When a neutral Sc vacancy in rock-salt NSc [Fm-3m, cubic] (supercell size: 32 atoms, chemical potential limit: Sc-rich) is calculated with DFT-PBEsol, the formation energy E_f is 9.64 eV. When the (10-10) surface of hexagonal GaInO3 (thickness t = 5.7 Å) is calculated with HSE06@PBE, the theoretical band gap E_g is 3.06 eV. Measurements on bulk GaInO3 (β-Ga2O3 type, C2/m) find a band gap of 3.3 eV (approximate). We ran DFT-PBEsol on the (11-20) surface of 2H-CSi [P63mc, hexagonal] (4.6 Å film with H-terminated surfaces) and found that its VBM depth below vacuum is 5.48 eV. We ran DFT-r2SCAN on Mn substituting for Fe in epsilon-FeSi [P213] (12.5% Mn) (remark: doubtful: the moment doesn't fit the electron count, so bands are partly filled on this k-mesh) and found that its net spin magnetisation per cell is 9.18 Bohr magnetons and its highest spin magnetic moment among all atomic sites is 2.725 Bohr magnetons. When the (100) surface of AlLaO3 [I4/mcm, tetragonal] (thickness t = 5.4 Å) is calculated with DFT-PBE, the electron affinity is 2.09 eV. We ran WC on the (100) surface of HfNi2Si2 [I4/mmm] (7.4 Å film) and found that its electronic density of states near the Fermi level (within about 0.2 eV) is 0.830 states/eV per atom. When a P substitutional on Ge in zinc-blende Si0.5Ge0.5 [F-43m, cubic] (sublattice concentration 1/16) is calculated with PET-OMat-S (machine-learned potential), the ΔE_sub is 0.06 eV. When In2N5Sc2Y [C2/m, monoclinic] is calculated with rev-vdW-DF2, the V/N is 12.7 A^3/atom.